Simulation summary

At the RPBE level, Pt impurity at the Σ5 (310)[001] symmetric tilt grain boundary in face-centered cubic Cu (1 solute atom per 0.81 nm²) (remark: the same calculation in r2SCAN missed its lab check) shows an E$_{seg}$ at the most favorable segregation site, relative to a substitutional site in bulk Cu (negative if bound) of -0.20 eV.